Calculated properties

crystal, space group, functional, density of states within about 0.2 eV of the Fermi energy [states/eV per atom]
Hg2PbP2, P-4m2, SCAN, 0.432